Calculated properties

When cyclo[C(CH₃)(O)CHCCCH]* → CH₃C(O)CHCCCH* on Rh(100) is calculated with rev-vdW-DF2, the TS bond distance of the cleaving C–C bond is 2.26 Å, the abs(ν_imag) at the TS, rigid slab is 421 cm^-1, the net adsorbate charge at the transition state from Bader analysis is -0.71 e and the ΔE_ZPE‡ for the forward reaction is -0.10 eV.